H at an interstitial site in amorphous InGaZnO<sub>4</sub> formed by cooling at 270 K/ps, S3 (168-atom structural model) by HSE06 + transition-state theory with r2SCAN prefactors (remark: a learned potential made the glass; the activation energy is too high, to judge by measurements) → E<sub>a</sub> from an Arrhenius fit of the defect diffusivity over 100–400 °C, charge state +1 1.58 eV, log10 of the diffusion pre-exponential factor D<sub>0</sub> in cm²/s, charge state +1, 100 to 400 °C -1.2
interstitial H in amorphous In-Ga-Zn oxide (In:Ga:Zn = 3:1:1), 168-atom sample no. 7 by DD-PBE0 + transition-state theory with r2SCAN prefactors (remark: a learned potential made the glass; the activation energy is too high, to judge by measurements) → E<sub>a</sub> from an Arrhenius fit of the defect diffusivity over 100–400 °C, charge state +1 1.23 eV, log10 of the diffusion pre-exponential factor D<sub>0</sub> in cm²/s, charge state +1, 100 to 400 °C -1.2
H interstitial in 10:1:1 (In:Ga:Zn) amorphous In-Ga-Zn oxide, S3 (177-atom structural model) by HSE06 (relaxed in HSE06) + transition-state theory with r2SCAN prefactors (remark: a learned potential made the glass; the activation energy is too high, to judge by measurements) → E<sub>a</sub> from an Arrhenius fit of the defect diffusivity over 100–400 °C, charge state +1 1.25 eV, log10 of the diffusion pre-exponential factor D<sub>0</sub> in cm²/s, charge state +1, 100 to 400 °C -1.1
O-vacancy defect in a-In-Ga-Zn-O of metal composition In:Ga:Zn = 3:1:2 (atomic), S5 (168-atom structural model) by HISS + transition-state theory with r2SCAN prefactors (remark: a learned potential made the glass; not checked against measurements; the highest saddle's energy is only estimated) → E<sub>a</sub> from an Arrhenius fit of the defect diffusivity over 100–400 °C, charge state +2 1.26 eV, log10 of the diffusion pre-exponential factor D<sub>0</sub> in cm²/s, charge state +2, 100 to 400 °C -1.1
O-site vacancy in 3:1 In:Ga amorphous oxide (cation atomic ratio), S1 (180-atom structural model) by HSE06 + transition-state theory with r2SCAN prefactors (remark: a learned potential made the glass; not checked against measurements) → E<sub>a</sub> from an Arrhenius fit of the defect diffusivity over 100–400 °C, charge state +2 1.34 eV, log10 of the diffusion pre-exponential factor D<sub>0</sub> in cm²/s, charge state +2, 100 to 400 °C -1.8
amorphous In<sub>2</sub>O<sub>3</sub> containing an H_i defect, S5 (180-atom structural model) by r2SCAN + transition-state theory (remark: a learned potential made the glass; the activation energy is too high, to judge by measurements) → E<sub>a</sub> from an Arrhenius fit of the defect diffusivity over 100–400 °C, charge state +1 1.24 eV, log10 of the diffusion pre-exponential factor D<sub>0</sub> in cm²/s, charge state +1, 100 to 400 °C -1.2
O-site vacancy in the amorphous phase of Ga<sub>2</sub>O<sub>3</sub>, mean over samples by HISS + transition-state theory with r2SCAN prefactors (remark: a learned potential made the glass; not checked against measurements) → E<sub>a</sub> from an Arrhenius fit of the defect diffusivity over 100–400 °C, charge state +2 1.96 eV
H interstitial in amorphous Ga-Zn-O (Ga:Zn = 1:1), S1 (162-atom structural model) by HISS + transition-state theory with r2SCAN prefactors (remark: a learned potential made the glass; the activation energy is too high, to judge by measurements) → E<sub>a</sub> from an Arrhenius fit of the defect diffusivity over 100–400 °C, charge state +1 1.50 eV, log10 of the diffusion pre-exponential factor D<sub>0</sub> in cm²/s, charge state +1, 100 to 400 °C -0.3